Calculated properties

## Si, complex of indium on a lattice site and boron on a lattice site (InSi–BSi), charge -1, spin 1/2, about C3v symmetry, nucleus: Si with 1 B at 2.04 Å and 3 Si at 2.39 Å, 2.04 Å from the atom with the most spin, mean of 3 alike
HSE results
remark: the isotropic part lacks core polarization
isotropic hyperfine constant a(²⁹Si): 17.5 MHz
anisotropic HF interaction constant b for ²⁹Si (defined by A∥ = a + 2b): -0.99 MHz

## 4H-SiC, complex of an interstitial hydrogen atom and phosphorus incorporated on the carbon sublattice (Hᵢ–P_C), 4H polytype, charge +1, spin 1/2, on the hexagonal site of C, about Cs symmetry, nucleus: Si with 3 C at 1.85 to 1.86 Å, 1 H at 1.95 Å and 1 P at 2.16 Å, 1.95 Å from the atom with the most spin
DD-PBE0 on HSE06 geometries results
remark: this charge is never the stable one; the isotropic part lacks core polarization
isotropic hyperfine constant a(²⁹Si): -62.1 MHz
anisotropic HF interaction constant b for ²⁹Si (defined by A∥ = a + 2b): -3.90 MHz